{"compound": "rutile TiO2 with 1 Ti replaced by Al and 1 O by F in a supercell of 8 formula units", "system": "lowest-energy config. found, stress = 0, SG Cm", "method": "r2SCAN+rVV10", "remark": "not checked against measurements", "oxygen character of the valence-band-edge states": 0.96, "Ti-projected weight of the conduction band edge": 0.93, "O-projected weight of the conduction band edge": 0.06}
{"compound": "silicon (100)-(2×1) with a single hydrogen on each dimer atom", "system": "etch step H2O2(g) → H2O (near the surface, with no covalent bond to it) + O (on the site's own Si and its neighbour Si), with the surface's Si-Si parted (the first reaction of H2O2 near the Si-H end group's bond of (*Si)2(*SiH)SiH), cell area 1.18 nm²", "method": "ωB97M-V//r2SCAN+rVV10 with a CCSD(T) cluster correction", "remark": "not checked against measurements", "reactant adsorption energy before reaction (negative means binding) [eV]": -0.29, "reaction energy relative to the separated reactants [eV]": -5.52}
{"compound": "gas-phase dissociative electron attachment e⁻ + P(vinyl)3 → P(vinyl)2⁻ + C2H3", "method": "B2GP-PLYP-D3(BJ)//ωB97X-D3(BJ)", "remark": "not checked against measurements", "0 K thermochemical threshold energy [eV]": 1.80}
{"compound": "thermal atomic layer deposition of ruthenium on the Ru(0001) surface with Ru(dmbd)(CO)3 followed by O2 and then NH3", "system": "doses: 10 Pa for 2 s then 100 Pa for 10 s then 100 Pa for 10 s, with 5 s purges, dmbd: 2,3-dimethylbutadiene", "method": "a mean-field microkinetic model on rev-vdW-DF2 (worse than guessing on published processes)", "remark": "this model missed its lab check; the model has no sink for the precursor's carbon, so any that stays limits growth; rests on which adsorbates are assumed to crowd each other; the precursor may go on decomposing, so the real window may end far lower; the film may be impure; the window has gaps", "low-temperature edge of the ALD window for temperatures scanned from 50 to 400 °C [°C]": 175}
{"compound": "a free-standing (011) film of 8 cation layers cut from polar orthorhombic (Pca21) HfO2", "system": "polar axis c, 1×2 cell, with 3 × (F⁻ added on the positive face and O replaced by F on the negative face) per 74 Å² cell", "method": "r2SCAN+rVV10", "remark": "the same calculation in HSE06 missed its lab check; it may have no barrier to the lower form; only metastable; the k-mesh can miss a band edge", "ionization energy from the bulk VBM at the positive polar surface [eV]": 7.65, "bulk-referenced ionization potential of the negatively polarized surface [eV]": 7.03}
{"compound": "process e⁻ + PH(OH) → PH⁻ + OH (DEA, gas phase)", "method": "r2SCAN-D4//ωB97X-D3(BJ)", "remark": "not checked against measurements", "0 K thermochemical threshold energy [eV]": 2.74}
{"compound": "amorphous-phase Ga2O3", "system": "O atom (bonded to 4 Ga; to 3 Ga without the defect; 3.49 Å from the defect) at an O vacancy holding one H (charge -1; as H on metal; the missing O was bonded to 3 Ga; nearest metals Ga at 1.3 Å, Ga at 1.6 Å, Ga at 2.6 Å, Ga at 3.5 Å and Ga at 3.5 Å)", "method": "HSE06 on r2SCAN geometries", "remark": "such values missed their lab check; a learned potential made the glass; metals trap two of the electrons, and in HSE06 such forms are almost never as stable as charge +1", "¹⁷O quadrupolar coupling constant C_Q [MHz]": 2.69}
{"compound": "B in place of one Si atom in the top plane of the Si-terminated CoSi2(111) surface", "method": "BEEF-vdW on rescaled rev-vdW-DF2 geometries", "remark": "the same calculation in rev-vdW-DF2 missed its lab check on pure metals; the thin clean slab is slightly more stable with its upper planes slid; reference state: a whole plane shifted sideways, so it may depend on the slab's size", "segregation energy E_seg with respect to the same type of site at a depth of 6.1 Å (negative if this site is favoured) [eV]": -0.24}
{"compound": "gas-phase conversion of ZrCl4 to Zr(HCOO)Cl3 via protonolysis by HCOOH with release of HCl", "method": "collision-limit rate theory on CCSD(T)//ωB97X-D3(BJ)", "remark": "the same calculation in ωB97M-V missed its lab check on rates; no saddle was found, and the real rate may be far lower", "upper bound on log10 k_HPL at 100 °C (k in cm³/molecule/s)": -9.6, "upper bound on log10 k_HPL at 200 °C (k in cm³/molecule/s)": -9.6, "upper bound on log10 k_HPL at 300 °C (k in cm³/molecule/s)": -9.6, "upper bound on log10 k_HPL at 400 °C (k in cm³/molecule/s)": -9.6}
{"compound": "orthorhombic Hf0.5Zr0.5O2(100) on amorphous SiO2", "system": "O vacancy (charge +2; 2.1 Å into the amorphous SiO2 from the interface; nearest its centre are Si at 2.1 Å, Si at 2.1 Å and O at 2.2 Å) in a stack", "method": "PBEsol on HSE06 geometries", "remark": "atoms' shifts narrowly missed their lab check; one small model of the interface; the alloy is an ordered stand-in; includes a wider rearrangement of the stack", "change in Si 2p binding energy on introducing the defect (initial-state model, single atom, lower in value of 2 kinds of site 2.1 Å from the defect centre) [eV]": -0.08, "initial-state ΔBE(Si 2p) due to the defect (single atom, higher ΔBE of 2 site types 2.1 Å from defect center) [eV]": 2.35, "initial-state contribution to the defect-induced O 1s binding-energy shift of an atom 2.2 Å from the defect's center [eV]": -0.20, "change in O 1s binding energy on introducing the defect (initial-state model, single atom, lower in value of 2 kinds of site 2.4 Å from the defect centre) [eV]": 0.32, "initial-state ΔBE(O 1s) due to the defect (single atom, higher ΔBE of 2 site types 2.4 Å from defect center) [eV]": 2.21, "change in O 1s binding energy on introducing the defect (initial-state model, single atom, lower in value of 2 kinds of site 2.5 Å from the defect centre) [eV]": 0.23}
{"compound": "the reaction Ir(CH2CHCH2)(CO)3* → Ir(CO)3* + CH2CHCH2* on Si-terminated IrSi(011) (axes b < a < c)", "method": "harmonic transition-state theory on RPBE//rev-vdW-DF2", "log10(kf/s⁻¹) at 200 °C": 12.9, "log10(kf/s⁻¹) at 300 °C": 13.0, "log10(kf/s⁻¹) at 400 °C": 13.1, "base-10 logarithm of the per-site reverse rate constant in s⁻¹ at 300 °C and unit coverages": 3.3, "common logarithm of the reaction probability per molecule striking the surface from the gas at 300 °C": 0.0}
{"compound": "cubic AlSb", "space_group": "F-43m, no. 216", "system": "Cd on Al's site at the intrinsic stacking fault on (111), q = -1, with respect to the same defect in the bulk on the polar fault's low-energy side", "method": "r2SCAN (VASP)", "remark": "not checked against measurements; uncertain by about 0.005 eV from the potential step across the fault", "E_seg (hexagonal stacking, 0.5 Å from the fault midplane toward the cation face) [eV]": -0.016, "E_site (hexagonal stacking, 3.1 Å from the fault midplane toward the anion face) [eV]": -0.014, "site energy ΔE in a cubic stacking environment, 4.0 Å from the centre of the planar defect towards the cation-terminated face [eV]": 0.004, "site energy ΔE in a cubic stacking environment, 11.2 Å from the centre of the planar defect towards the cation-terminated face [eV]": 0.006}
{"compound": "ring-opening reaction of cyclo[CCH(O)CHCHCHCH]* to adsorbed CHCHCHCHCCHO over Ir(211)", "method": "r2SCAN+rVV10//rev-vdW-DF2", "remark": "the same calculation in rev-vdW-DF2 missed its lab check", "ETS − EIS, with the adsorbed reactant as initial state [eV]": 0.68}
{"compound": "intermediate minimum on the potential energy surface for the gas-phase ligand exchange InCl3 + AlI3 → InCl2I + AlClI2", "system": "2S+1 = 1, both reactant-side and product-side bonds present", "method": "ωB97M-V//ωB97X-D3(BJ)", "remark": "not checked against measurements", "enthalpy minus the summed enthalpies of the isolated reactants, all at 298 K [kJ/mol]": -129.3}
{"compound": "4H-SiC", "space_group": "P63mc, no. 186", "system": "B_{i}, 4H polytype, charge 0, spin 1/2, about Cs symmetry, nucleus: Si with 4 C at 1.86 to 1.90 Å, 4.38 Å from the atom with the most spin, mean of 2 alike", "method": "HSE06 hybrid DFT", "remark": "this charge is never the stable one; rough, as it's sensitive to the k-mesh; the isotropic part lacks core polarization", "²⁹Si Fermi contact term [MHz]": -12.6, "²⁹Si anisotropic hyperfine parameter b (with A∥ = a + 2b) [MHz]": -1.00}
{"compound": "gaseous AlEt", "system": "name: ethylaluminium", "method": "ωB97X-D3(BJ)", "Hirshfeld partial charge on aluminum [e]": 0.24, "Hirshfeld charge on the ethyl group [e]": -0.24}